Relaxed structures from a DFT study of interstitial N at the C core of the basal 90° Shockley partial in SiC (P63mc)

They can include metastable forms and reference structures, such as a clean host or a free molecule. Learned potentials proposed many of the starting structures, and made any amorphous part.

The defect in the dipole's cell (C448NSi448, charge -1), relaxed in r2SCAN:
897
Lattice="19.5527 -20.1928 -1.5565 17.7566 20.1928 1.5522 0 0 12.3107" pbc="T T T"
C 17.566 -17.968 -0.017
Si 19.356 -17.343 -0.014
C 19.443 -15.45 -0.013
Si 15.93 -14.801 -0.012
Si 21.23 -14.82 -0.014
C 15.965 -12.914 -0.011
C 21.276 -12.918 -0.014
Si 14.2 -12.284 -0.009
Si 19.506 -12.291 -0.013
Si 24.84 -12.298 -0.016
C 14.205 -10.415 -0.008
C 19.521 -10.401 -0.012
C 24.86 -10.388 -0.013
Si 12.43 -9.8 -0.005
Si 17.744 -9.777 -0.011
Si 23.08 -9.751 -0.012
Si 28.429 -9.758 -0.013
C 12.424 -7.934 -0.004
C 17.731 -7.888 -0.011
C 23.078 -7.841 -0.011
C 28.443 -7.828 -0.008
Si 8.896 -7.315 -0.001
Si 14.191 -7.319 -0.013
Si 19.497 -7.249 -0.012
Si 24.86 -7.194 -0.01
Si 30.237 -7.206 -0.016
C 8.914 -5.454 0
C 14.173 -5.463 -0.021
C 19.454 -5.361 -0.015
C 24.835 -5.283 -0.006
C 30.264 -5.289 -0.021
Si 5.432 -4.776 0.003
Si 10.684 -4.845 0.025
Si 15.905 -4.779 -0.015
Si 21.214 -4.709 -0.015
Si 32.086 -4.692 -0.012
Si 26.623 -4.616 0.029
C 5.513 -2.886 0.015
C 15.835 -2.891 -0.023
C 21.106 -2.814 -0.021
C 32.165 -2.786 -0.018
Si 9.02 -2.339 -0.017
Si 14.055 -2.309 -0.025
Si 3.795 -2.222 0.009
Si 19.29 -2.206 -0.021
Si 24.646 -2.113 0.007
Si 30.376 -2.109 -0.031
C 3.967 -0.325 0.007
C 19.084 -0.32 -0.025
C 36.001 -0.306 -0.01
C 10.734 -2.989 0.08
C 26.567 -2.682 0.088
N 9.238 -0.634 0.182
Si 12.087 0.181 0.192
Si 27.163 0.539 0.367
Si 8.439 0.232 1.438
Si 25.074 0.538 1.398
C 20.214 -17.978 1.529
Si 22.019 -17.355 1.532
C 22.102 -15.458 1.528
C 16.796 -15.437 1.525
Si 18.574 -14.811 1.524
Si 23.901 -14.836 1.526
C 13.319 -12.889 1.531
C 18.618 -12.917 1.526
C 23.942 -12.926 1.525
Si 16.852 -12.29 1.527
Si 22.169 -12.29 1.526
C 11.547 -10.416 1.537
C 16.862 -10.411 1.529
C 22.188 -10.39 1.527
C 27.534 -10.399 1.527
Si 9.772 -9.802 1.537
Si 15.087 -9.794 1.533
Si 20.407 -9.764 1.528
Si 25.756 -9.747 1.526
C 9.772 -7.94 1.536
C 15.076 -7.918 1.534
C 20.396 -7.866 1.528
C 25.763 -7.825 1.529
Si 11.542 -7.341 1.541
Si 16.836 -7.278 1.529
Si 22.17 -7.225 1.527
Si 27.551 -7.184 1.534
C 6.284 -5.422 1.54
C 16.799 -5.4 1.526
C 22.128 -5.331 1.527
C 27.56 -5.265 1.545
Si 13.302 -4.879 1.523
Si 8.058 -4.817 1.539
Si 18.547 -4.741 1.524
Si 23.898 -4.674 1.53
Si 29.388 -4.656 1.532
C 13.307 -3.05 1.511
C 8.126 -2.956 1.53
C 2.899 -2.854 1.547
C 18.448 -2.849 1.519
C 23.783 -2.78 1.53
C 29.456 -2.759 1.531
Si 6.432 -2.253 1.534
Si 16.652 -2.246 1.518
Si 21.948 -2.176 1.525
Si 33.119 -2.176 1.525
C 6.615 -0.354 1.534
C 16.453 -0.358 1.511
C 1.331 -0.312 1.544
C 21.696 -0.294 1.522
C 33.354 -0.284 1.498
Si 14.648 0.229 1.473
Si 3.135 0.313 1.548
Si 19.895 0.323 1.527
Si 35.154 0.333 1.52
Si 29.921 0.393 1.521
C 8.73 2.121 1.468
C 14.35 2.124 1.538
C 3.322 2.206 1.542
C 19.714 2.216 1.531
C 24.901 2.389 1.547
Si 10.6 2.694 1.541
Si 5.139 2.821 1.534
Si 16.121 2.797 1.534
Si 21.457 2.866 1.533
Si 31.848 2.89 1.542
C 10.613 4.627 1.538
C 5.22 4.72 1.537
C 16.04 4.69 1.536
C 21.383 4.751 1.543
C 31.911 4.775 1.543
Si 7.027 5.329 1.523
Si 12.413 5.271 1.537
Si 17.813 5.343 1.539
Si 28.416 5.458 1.55
C 7.061 7.248 1.536
C 12.418 7.2 1.541
C 17.783 7.242 1.543
C 28.418 7.321 1.548
Si 10.637 7.848 1.541
Si 15.994 7.852 1.543
Si 21.334 7.893 1.548
C 10.652 9.771 1.544
C 16 9.753 1.546
C 21.329 9.772 1.549
Si 14.224 10.393 1.545
Si 19.558 10.4 1.548
C 14.253 12.303 1.548
C 19.58 12.293 1.55
Si 16.044 12.926 1.549
C 11.545 -5.492 1.551
Si 11.614 -2.381 1.634
Si 27.663 -2.092 1.604
C 30.073 2.286 1.556
Si 26.652 2.994 1.6
C 26.654 4.849 1.575
Si 23.135 5.409 1.551
C 23.111 7.289 1.552
Si 26.645 7.922 1.555
C 26.642 9.782 1.552
Si 24.871 10.402 1.552
C 24.879 12.273 1.553
Si 21.359 12.915 1.551
C 16.102 14.822 1.551
C 21.407 14.799 1.555
Si 17.901 15.452 1.552
C 18.009 17.348 1.555
Si 16.259 17.992 1.55
C 28.151 -0.238 1.733
C 12.108 -0.56 2.055
C 13.653 -0.528 2.841
Si 14.057 -2.356 3.036
Si 9.007 -2.307 3.033
Si 24.687 -2.117 3.039
C 9.182 -0.405 2.954
C 30.815 -0.251 3.012
C 24.41 -0.235 2.995
Si 22.553 0.361 3.04
Si 32.558 0.357 3.049
Si 7.854 2.775 3.04
C 17.561 -17.967 3.062
Si 19.352 -17.341 3.065
C 19.439 -15.448 3.064
Si 15.94 -14.788 3.065
Si 21.227 -14.818 3.064
C 15.971 -12.905 3.067
C 21.274 -12.917 3.064
Si 14.203 -12.286 3.072
Si 19.504 -12.29 3.065
Si 24.842 -12.297 3.063
C 14.207 -10.417 3.074
C 19.519 -10.4 3.067
C 24.861 -10.387 3.065
Si 12.432 -9.805 3.076
Si 17.742 -9.777 3.069
Si 23.081 -9.751 3.066
Si 28.43 -9.755 3.067
C 12.428 -7.942 3.08
C 17.729 -7.888 3.071
C 23.079 -7.841 3.066
C 28.443 -7.826 3.074
Si 8.896 -7.329 3.074
Si 14.189 -7.315 3.08
Si 19.495 -7.249 3.068
Si 24.86 -7.195 3.067
Si 30.237 -7.206 3.076
C 8.913 -5.473 3.07
C 14.168 -5.452 3.084
C 19.449 -5.361 3.067
C 24.837 -5.286 3.066
C 30.266 -5.289 3.083
Si 10.672 -4.866 3.087
Si 5.439 -4.769 3.076
Si 15.908 -4.788 3.067
Si 21.209 -4.71 3.065
Si 32.092 -4.699 3.074
Si 26.626 -4.618 3.073
C 10.7 -3.01 3.113
C 5.533 -2.876 3.077
C 15.836 -2.907 3.06
C 21.093 -2.819 3.063
C 32.184 -2.804 3.077
C 26.576 -2.686 3.075
Si 3.808 -2.221 3.082
Si 19.277 -2.208 3.063
Si 30.414 -2.113 3.068
C 3.987 -0.325 3.086
C 19.048 -0.324 3.059
C 35.993 -0.303 3.071
Si 0.495 0.323 3.087
Si 5.795 0.285 3.081
Si 17.241 0.291 3.054
C 11.447 2.071 3.121
C 6.016 2.178 3.075
C 17.05 2.185 3.064
C 22.345 2.248 3.074
C 32.7 2.251 3.074
C 27.516 2.377 3.146
Si 13.335 2.678 3.066
Si 18.805 2.834 3.067
Si 24.06 2.933 3.097
Si 34.474 2.867 3.073
Si 29.267 2.998 3.091
C 13.312 4.616 3.071
C 7.912 4.681 3.063
C 18.722 4.722 3.074
C 24.019 4.805 3.1
C 29.29 4.849 3.084
Si 9.722 5.285 3.08
Si 15.108 5.292 3.073
Si 20.483 5.373 3.08
Si 25.772 5.45 3.109
Si 31.06 5.432 3.082
C 9.74 7.214 3.081
C 15.096 7.21 3.079
C 20.452 7.263 3.084
C 25.763 7.316 3.097
Si 13.313 7.843 3.079
Si 7.964 7.874 3.078
Si 18.67 7.873 3.082
Si 23.988 7.914 3.091
Si 29.304 7.916 3.088
C 13.324 9.756 3.082
C 18.669 9.764 3.085
C 23.984 9.781 3.089
Si 11.549 10.415 3.083
Si 16.895 10.393 3.084
Si 22.214 10.405 3.088
C 11.57 12.341 3.086
C 16.923 12.294 3.086
C 22.23 12.288 3.089
Si 13.369 12.947 3.085
Si 18.707 12.923 3.088
Si 24.006 12.899 3.09
C 13.416 14.848 3.085
C 18.765 14.813 3.091
Si 20.554 15.444 3.093
Si 15.228 15.464 3.088
C 15.331 17.363 3.088
Si 18.917 17.984 3.095
Si 10.952 0.195 3.253
Si 27.87 0.565 3.439
Si 8.415 0.235 4.497
Si 14.451 0.23 4.513
Si 29.963 0.538 4.469
C 20.212 -17.976 4.601
Si 22.016 -17.352 4.605
C 22.1 -15.456 4.602
C 16.793 -15.439 4.604
Si 18.571 -14.812 4.604
Si 23.898 -14.834 4.601
C 13.316 -12.897 4.61
C 18.616 -12.917 4.605
C 23.94 -12.924 4.601
Si 16.851 -12.289 4.607
Si 22.168 -12.289 4.602
C 11.548 -10.416 4.616
C 16.861 -10.409 4.61
C 22.187 -10.389 4.604
C 27.534 -10.396 4.604
Si 9.773 -9.804 4.615
Si 15.086 -9.791 4.614
Si 20.407 -9.762 4.605
Si 25.757 -9.744 4.604
C 9.774 -7.943 4.612
C 15.075 -7.914 4.62
C 20.398 -7.863 4.606
C 25.762 -7.822 4.607
Si 11.543 -7.336 4.617
Si 16.834 -7.274 4.613
Si 22.173 -7.222 4.605
Si 27.546 -7.174 4.613
C 11.537 -5.482 4.625
C 6.285 -5.428 4.611
C 16.793 -5.394 4.614
C 22.134 -5.325 4.604
C 27.538 -5.24 4.624
Si 8.061 -4.832 4.6
Si 13.273 -4.819 4.616
Si 18.539 -4.736 4.606
Si 23.91 -4.666 4.603
Si 29.343 -4.604 4.608
C 8.13 -2.96 4.57
C 2.908 -2.851 4.622
C 13.228 -2.929 4.608
C 18.427 -2.843 4.602
C 23.817 -2.764 4.593
C 29.339 -2.631 4.603
Si 6.432 -2.266 4.614
Si 16.621 -2.239 4.598
Si 21.957 -2.172 4.594
Si 33.13 -2.177 4.607
C 6.631 -0.366 4.63
C 16.334 -0.358 4.554
C 1.359 -0.312 4.628
C 21.694 -0.293 4.569
C 33.355 -0.285 4.604
Si 3.181 0.308 4.645
Si 19.889 0.324 4.583
Si 35.153 0.334 4.613
Si 25.115 0.39 4.594
C 8.737 2.127 4.583
C 14.326 2.129 4.581
C 3.342 2.202 4.631
C 19.708 2.216 4.602
C 24.948 2.288 4.628
C 30.13 2.389 4.62
Si 5.168 2.805 4.635
Si 16.11 2.787 4.591
Si 21.449 2.866 4.608
Si 31.881 2.933 4.615
C 10.617 4.645 4.636
C 5.23 4.71 4.624
C 16.036 4.685 4.608
C 21.38 4.752 4.617
C 31.93 4.804 4.618
Si 7.035 5.324 4.615
Si 12.421 5.279 4.615
Si 17.811 5.34 4.611
Si 23.128 5.422 4.626
Si 28.416 5.447 4.633
C 7.064 7.246 4.618
C 12.421 7.205 4.618
C 17.782 7.24 4.618
C 23.107 7.297 4.628
C 28.419 7.314 4.629
Si 10.64 7.854 4.62
Si 15.996 7.855 4.615
Si 21.331 7.896 4.624
Si 26.645 7.92 4.634
C 10.653 9.774 4.622
C 16.001 9.755 4.619
C 21.328 9.775 4.625
C 26.643 9.779 4.63
Si 14.225 10.396 4.62
Si 19.558 10.402 4.623
Si 24.87 10.399 4.628
C 14.253 12.306 4.623
C 19.582 12.295 4.626
C 24.877 12.27 4.628
Si 16.044 12.927 4.624
Si 21.361 12.918 4.628
C 16.102 14.823 4.626
C 21.412 14.804 4.63
Si 17.901 15.454 4.629
C 18.009 17.352 4.633
Si 16.257 17.993 4.629
Si 11.453 -2.375 4.69
Si 27.382 -2.062 4.67
Si 10.608 2.725 4.652
Si 26.659 2.975 4.673
C 26.652 4.835 4.65
C 26.891 -0.231 4.796
C 10.946 -0.561 4.999
C 9.477 -0.554 5.748
C 17.563 -17.968 6.136
Si 19.351 -17.341 6.138
C 19.439 -15.449 6.141
Si 15.929 -14.801 6.143
Si 21.225 -14.817 6.14
C 15.964 -12.913 6.145
C 21.273 -12.916 6.141
Si 14.2 -12.284 6.148
Si 19.504 -12.289 6.143
Si 24.84 -12.294 6.139
C 19.52 -10.399 6.144
C 24.861 -10.386 6.142
Si 17.743 -9.775 6.147
Si 28.431 -9.753 6.143
Si 23.08 -9.75 6.143
C 17.731 -7.886 6.149
C 23.079 -7.84 6.144
C 28.444 -7.825 6.147
Si 8.892 -7.336 6.149
Si 19.496 -7.246 6.145
Si 24.86 -7.193 6.146
Si 30.237 -7.205 6.139
C 8.906 -5.487 6.141
C 19.451 -5.358 6.143
C 24.835 -5.282 6.149
C 30.264 -5.288 6.134
Si 15.891 -4.763 6.149
Si 21.211 -4.707 6.141
Si 32.086 -4.692 6.143
C 5.527 -2.904 6.145
C 15.797 -2.872 6.146
C 21.096 -2.812 6.134
C 32.164 -2.786 6.137
Si 8.995 -2.38 6.104
Si 19.274 -2.203 6.134
Si 30.376 -2.109 6.124
C 13.762 -0.384 6.135
C 19.039 -0.318 6.119
C 24.231 -0.259 6.097
C 36.007 -0.305 6.143
C 30.636 -0.218 6.076
Si 17.204 0.295 6.111
Si 22.487 0.353 6.117
Si 32.489 0.368 6.12
C 17.037 2.189 6.132
C 22.335 2.248 6.143
Si 7.92 2.758 6.148
Si 13.431 2.775 6.141
Si 18.8 2.831 6.139
Si 24.054 2.938 6.15
C 13.361 4.676 6.149
Si 15.138 5.323 6.149
C 14.204 -10.415 6.151
Si 12.43 -9.798 6.156
C 12.423 -7.93 6.162
Si 14.181 -7.296 6.156
C 14.15 -5.421 6.159
Si 10.668 -4.888 6.178
Si 5.435 -4.789 6.15
Si 26.623 -4.615 6.184
C 10.684 -3.062 6.209
C 26.567 -2.681 6.243
Si 14.008 -2.27 6.156
Si 3.817 -2.227 6.165
Si 24.646 -2.112 6.161
C 4.055 -0.332 6.2
Si 0.496 0.323 6.156
Si 5.926 0.258 6.239
C 11.655 2.13 6.169
C 6.07 2.162 6.185
C 32.686 2.253 6.152
C 27.505 2.356 6.225
Si 29.258 2.946 6.174
Si 34.468 2.864 6.154
C 7.93 4.677 6.154
C 18.721 4.722 6.15
C 24.016 4.807 6.158
C 29.283 4.818 6.17
Si 9.735 5.304 6.17
Si 20.483 5.372 6.155
Si 25.772 5.447 6.182
Si 31.054 5.42 6.16
C 9.743 7.227 6.163
C 15.111 7.229 6.156
C 20.453 7.263 6.161
C 25.762 7.314 6.174
Si 7.965 7.88 6.157
Si 13.323 7.852 6.154
Si 18.671 7.875 6.157
Si 23.987 7.912 6.168
Si 29.304 7.917 6.166
C 13.329 9.76 6.158
C 18.669 9.764 6.16
C 23.984 9.779 6.166
Si 11.552 10.413 6.161
Si 16.895 10.394 6.159
Si 22.214 10.404 6.164
C 11.576 12.332 6.164
C 16.923 12.295 6.163
C 22.229 12.286 6.166
Si 13.372 12.945 6.164
Si 18.708 12.923 6.165
Si 24.006 12.894 6.165
C 13.422 14.845 6.167
C 18.766 14.814 6.167
Si 20.557 15.445 6.17
Si 15.231 15.463 6.166
C 15.338 17.362 6.168
Si 18.925 17.984 6.173
Si 11.972 0.23 6.283
Si 27.164 0.539 6.523
Si 9.433 0.23 7.461
C 8.112 -3.002 7.643
Si 25.074 0.539 7.553
C 8.956 2.135 7.62
C 20.207 -17.978 7.677
Si 22.01 -17.352 7.676
C 22.097 -15.455 7.677
C 16.795 -15.438 7.681
Si 18.572 -14.811 7.679
Si 23.896 -14.832 7.672
C 13.318 -12.89 7.687
C 18.616 -12.916 7.681
C 23.939 -12.922 7.676
Si 16.85 -12.289 7.683
Si 22.167 -12.288 7.679
C 11.546 -10.414 7.695
C 16.86 -10.409 7.684
C 22.187 -10.389 7.681
C 27.536 -10.398 7.681
Si 9.772 -9.799 7.695
Si 15.085 -9.788 7.688
Si 20.407 -9.763 7.683
Si 25.757 -9.746 7.681
C 9.77 -7.935 7.695
C 15.074 -7.909 7.689
C 20.398 -7.865 7.683
C 25.764 -7.825 7.684
Si 11.539 -7.326 7.707
Si 16.834 -7.269 7.686
Si 22.171 -7.224 7.682
Si 27.551 -7.183 7.69
C 11.527 -5.472 7.722
C 6.275 -5.437 7.694
C 16.792 -5.386 7.684
C 22.128 -5.33 7.681
C 27.561 -5.264 7.7
Si 8.054 -4.844 7.674
Si 13.26 -4.798 7.699
Si 18.542 -4.734 7.681
Si 23.899 -4.673 7.684
Si 29.388 -4.655 7.687
C 2.906 -2.861 7.697
C 13.198 -2.909 7.703
C 18.434 -2.841 7.675
C 23.782 -2.779 7.684
C 29.456 -2.759 7.686
Si 6.407 -2.344 7.705
Si 11.424 -2.309 7.745
Si 16.632 -2.23 7.679
Si 21.946 -2.174 7.676
Si 33.119 -2.177 7.679
C 1.341 -0.314 7.694
C 16.41 -0.344 7.671
C 21.688 -0.292 7.668
C 33.353 -0.284 7.65
Si 3.15 0.309 7.704
Si 14.597 0.272 7.678
Si 19.883 0.325 7.667
Si 35.152 0.333 7.671
Si 29.92 0.393 7.676
C 3.33 2.204 7.698
C 14.368 2.168 7.686
C 19.707 2.218 7.679
C 30.073 2.286 7.712
C 24.9 2.39 7.702
Si 5.156 2.811 7.696
Si 10.741 2.773 7.708
Si 16.135 2.812 7.682
Si 21.453 2.866 7.684
Si 31.848 2.89 7.697
C 5.226 4.716 7.693
C 10.673 4.677 7.703
C 16.053 4.705 7.689
C 21.382 4.751 7.696
C 26.654 4.849 7.73
C 31.911 4.774 7.698
Si 7.033 5.333 7.681
Si 12.455 5.314 7.696
Si 17.822 5.35 7.692
Si 23.134 5.409 7.705
Si 28.416 5.458 7.706
C 12.434 7.226 7.696
C 17.789 7.247 7.697
C 7.062 7.252 7.692
C 23.111 7.288 7.706
C 28.418 7.321 7.704
Si 10.645 7.858 7.701
Si 16.003 7.863 7.696
Si 21.334 7.893 7.701
Si 26.644 7.922 7.711
C 10.654 9.777 7.701
C 16.003 9.76 7.699
C 21.328 9.772 7.702
C 26.642 9.782 7.708
Si 14.226 10.397 7.7
Si 19.557 10.4 7.701
Si 24.868 10.398 7.706
C 14.254 12.305 7.703
C 19.579 12.292 7.703
C 24.873 12.266 7.705
Si 16.045 12.927 7.703
Si 21.358 12.912 7.705
C 16.104 14.822 7.705
C 21.408 14.795 7.706
Si 17.903 15.451 7.707
C 18.013 17.348 7.709
Si 16.262 17.992 7.705
Si 27.663 -2.092 7.759
C 11.194 -0.409 7.846
Si 26.652 2.994 7.755
C 6.725 -0.495 7.857
C 28.151 -0.239 7.889
C 8.193 -0.472 8.588
C 24.408 -0.235 9.147
C 17.561 -17.968 9.216
Si 19.35 -17.342 9.217
C 19.438 -15.449 9.218
Si 15.94 -14.788 9.221
Si 21.226 -14.818 9.217
C 15.97 -12.905 9.223
C 21.273 -12.916 9.218
Si 14.201 -12.285 9.226
Si 19.504 -12.29 9.22
Si 24.842 -12.298 9.214
C 14.205 -10.416 9.226
C 19.52 -10.4 9.222
C 24.862 -10.388 9.219
Si 12.431 -9.798 9.233
Si 17.743 -9.776 9.223
Si 23.081 -9.751 9.22
Si 28.43 -9.755 9.223
C 12.426 -7.932 9.238
C 17.731 -7.887 9.222
C 23.079 -7.841 9.221
C 28.443 -7.826 9.23
Si 8.891 -7.319 9.233
Si 14.185 -7.299 9.226
Si 19.497 -7.248 9.221
Si 24.861 -7.195 9.222
Si 30.237 -7.206 9.232
C 8.894 -5.463 9.232
C 14.159 -5.429 9.223
C 19.451 -5.36 9.218
C 24.838 -5.286 9.221
C 30.266 -5.289 9.239
Si 5.429 -4.797 9.242
Si 10.637 -4.814 9.246
Si 15.896 -4.763 9.223
Si 21.211 -4.71 9.218
Si 32.092 -4.699 9.229
Si 26.626 -4.618 9.229
C 15.809 -2.873 9.218
C 21.096 -2.818 9.214
C 32.184 -2.805 9.232
C 26.575 -2.686 9.23
Si 8.86 -2.255 9.234
Si 14.021 -2.267 9.236
Si 3.801 -2.237 9.24
Si 19.282 -2.205 9.212
Si 24.687 -2.117 9.193
Si 30.414 -2.113 9.223
C 13.795 -0.379 9.234
C 3.961 -0.338 9.249
C 19.059 -0.321 9.203
C 30.814 -0.251 9.167
C 35.987 -0.304 9.219
Si 0.484 0.322 9.23
Si 17.261 0.302 9.204
Si 22.549 0.362 9.189
Si 32.558 0.357 9.204
C 6.04 2.154 9.215
C 17.057 2.196 9.219
C 22.342 2.249 9.226
C 32.699 2.251 9.229
Si 7.914 2.751 9.158
Si 13.443 2.78 9.244
Si 18.81 2.84 9.221
Si 34.473 2.866 9.228
Si 29.267 2.997 9.247
C 7.93 4.672 9.196
C 13.366 4.68 9.234
C 18.727 4.728 9.23
C 29.289 4.848 9.239
Si 9.742 5.283 9.238
Si 15.143 5.329 9.233
Si 20.487 5.375 9.235
Si 31.06 5.431 9.238
C 9.746 7.215 9.239
C 15.113 7.234 9.236
C 20.455 7.265 9.239
Si 7.967 7.875 9.232
Si 13.323 7.854 9.239
Si 18.674 7.877 9.237
Si 23.987 7.913 9.246
Si 29.303 7.918 9.244
C 13.327 9.763 9.241
C 18.67 9.765 9.24
C 23.983 9.78 9.245
Si 11.55 10.419 9.241
Si 16.896 10.396 9.24
Si 22.212 10.401 9.243
C 11.57 12.344 9.242
C 16.923 12.295 9.242
C 22.225 12.281 9.244
Si 13.37 12.948 9.241
Si 18.707 12.921 9.243
Si 24.001 12.889 9.245
C 13.416 14.849 9.241
C 18.765 14.811 9.245
Si 20.556 15.437 9.247
Si 15.228 15.464 9.242
C 15.331 17.363 9.241
Si 18.923 17.982 9.247
C 5.517 -2.92 9.252
C 10.611 -2.936 9.271
Si 5.762 0.252 9.269
C 11.662 2.125 9.272
C 27.516 2.377 9.301
Si 24.058 2.933 9.251
C 24.018 4.805 9.255
Si 25.772 5.449 9.264
C 25.762 7.316 9.253
Si 11.97 0.226 9.376
Si 27.869 0.565 9.595
Si 8.351 0.258 10.329
Si 29.964 0.538 10.625
Si 23.898 -14.834 10.749
C 23.819 -2.764 10.747
Si 21.961 -2.173 10.747
C 16.454 -0.346 10.744
C 21.701 -0.293 10.721
Si 14.646 0.266 10.741
Si 19.901 0.325 10.735
Si 25.113 0.389 10.748
C 8.74 2.123 10.705
Si 7.034 5.32 10.748
C 20.21 -17.977 10.755
Si 22.013 -17.352 10.754
C 22.1 -15.456 10.754
C 16.794 -15.44 10.759
Si 18.573 -14.813 10.76
C 13.315 -12.896 10.765
C 18.617 -12.918 10.76
C 23.941 -12.924 10.753
Si 16.852 -12.29 10.762
Si 22.169 -12.29 10.757
C 11.546 -10.414 10.769
C 16.862 -10.411 10.763
C 22.188 -10.39 10.759
C 27.533 -10.402 10.758
Si 9.772 -9.796 10.772
Si 15.088 -9.792 10.762
Si 20.408 -9.763 10.76
Si 25.757 -9.747 10.759
C 9.771 -7.931 10.771
C 15.079 -7.918 10.759
C 20.399 -7.864 10.76
C 25.762 -7.824 10.762
Si 11.537 -7.315 10.771
Si 16.836 -7.273 10.76
Si 22.174 -7.222 10.76
Si 27.546 -7.175 10.769
C 11.528 -5.453 10.775
C 6.273 -5.442 10.779
C 16.798 -5.392 10.756
C 22.136 -5.326 10.758
C 27.538 -5.241 10.779
Si 8.04 -4.825 10.772
Si 13.28 -4.821 10.765
Si 18.546 -4.737 10.756
Si 23.911 -4.667 10.758
Si 29.342 -4.605 10.764
C 8.081 -2.973 10.788
C 13.237 -2.96 10.761
C 2.897 -2.859 10.778
C 18.445 -2.845 10.752
C 29.339 -2.631 10.758
Si 6.404 -2.27 10.795
Si 11.471 -2.343 10.818
Si 16.651 -2.233 10.751
Si 33.13 -2.178 10.762
Si 27.381 -2.062 10.826
C 6.601 -0.374 10.809
C 1.324 -0.314 10.773
C 33.355 -0.285 10.758
Si 3.126 0.311 10.781
Si 35.152 0.333 10.766
C 3.324 2.204 10.767
C 14.381 2.163 10.774
C 19.71 2.218 10.759
C 24.947 2.287 10.783
C 30.131 2.388 10.775
Si 10.652 2.65 10.793
Si 5.15 2.814 10.755
Si 16.143 2.813 10.767
Si 21.45 2.867 10.764
Si 31.882 2.932 10.771
Si 26.658 2.975 10.829
C 10.632 4.608 10.783
C 5.224 4.716 10.761
C 16.056 4.705 10.77
C 21.381 4.753 10.774
C 26.651 4.835 10.805
C 31.93 4.803 10.774
Si 12.428 5.28 10.773
Si 17.824 5.351 10.772
Si 23.129 5.422 10.783
Si 28.415 5.447 10.788
C 7.063 7.243 10.764
C 12.421 7.207 10.774
C 17.789 7.248 10.776
C 23.108 7.297 10.785
C 28.418 7.314 10.784
Si 10.64 7.853 10.776
Si 16.002 7.862 10.776
Si 21.332 7.896 10.78
Si 26.645 7.922 10.79
C 10.653 9.774 10.778
C 16.003 9.759 10.779
C 21.327 9.773 10.782
C 26.642 9.782 10.787
Si 14.226 10.397 10.78
Si 19.556 10.4 10.78
Si 24.869 10.399 10.784
C 14.253 12.307 10.78
C 19.577 12.29 10.782
C 24.874 12.269 10.785
Si 16.044 12.927 10.781
Si 21.356 12.909 10.784
C 16.102 14.822 10.782
C 21.403 14.79 10.787
Si 17.901 15.451 10.783
C 18.008 17.349 10.784
Si 16.256 17.992 10.78
C 11.257 -0.501 10.962
C 26.889 -0.231 10.95
C 9.742 -0.593 11.082
C 30.637 -0.218 12.232
Si 7.843 2.762 12.248
C 13.876 -0.415 12.254
C 24.231 -0.26 12.253
Si 0.486 0.323 12.313
Si 5.782 0.288 12.32
Si 17.276 0.297 12.284
Si 22.487 0.351 12.275
Si 32.491 0.367 12.277
C 6.003 2.181 12.3
C 17.056 2.19 12.305
C 22.335 2.247 12.299
C 32.688 2.252 12.308
Si 13.42 2.756 12.316
Si 18.811 2.835 12.304
Si 24.054 2.938 12.306
Si 29.258 2.946 12.33
Si 34.47 2.863 12.31
C 7.909 4.677 12.288
C 13.348 4.659 12.31
C 18.726 4.724 12.311
C 24.016 4.807 12.314
C 29.283 4.818 12.325
Si 9.721 5.278 12.306
Si 15.13 5.317 12.308
Si 20.486 5.373 12.314
Si 25.772 5.447 12.338
Si 31.053 5.421 12.315
C 9.74 7.212 12.312
C 15.106 7.224 12.312
C 20.454 7.264 12.319
C 25.762 7.314 12.329
Si 13.316 7.842 12.314
Si 7.964 7.871 12.307
Si 18.672 7.875 12.317
Si 23.988 7.913 12.325
Si 29.303 7.919 12.32
C 13.327 9.754 12.317
C 18.669 9.764 12.32
C 23.984 9.781 12.324
Si 11.551 10.411 12.317
Si 16.895 10.393 12.319
Si 22.212 10.402 12.322
C 11.576 12.33 12.32
C 16.922 12.294 12.321
C 22.225 12.281 12.323
Si 13.372 12.944 12.321
Si 18.706 12.921 12.321
Si 24.001 12.889 12.326
C 13.422 14.845 12.323
C 18.762 14.811 12.323
Si 20.552 15.439 12.326
Si 15.231 15.463 12.322
C 15.338 17.362 12.322
Si 18.916 17.982 12.325
C 11.627 2.07 12.372
C 27.504 2.356 12.38
